Simulation summary

formula & space group & case & functional & result \\
\hline
Ni$_{26}$Bi$_{15}$S$_{16}$ (nickel bismuth sulfide) & Pm & (001) surface plane & r2SCAN meta-GGA & adsorption energy of H by r2SCAN -0.27 eV; adsorption energy of CO by r2SCAN -1.54 eV; adsorption energy of H less that of CO by r2SCAN 1.27 eV \\
Hf2CI2 & C2/m & no spin & r2SCAN+rVV10 & density 8.72 g/cm³; cohesive energy 5.76 eV/atom; states at Fermi level 0.393 per eV per atom \\
Ag2CdGeSeS3 & Pc & - & r2SCAN meta-GGA & bulk modulus 55 GPa \\
MgSnTe2 & R-3m & - & HSE06 with spin-orbit coupling & narrowing of HSE06's band gap by spin-orbit coupling 0.00 eV \\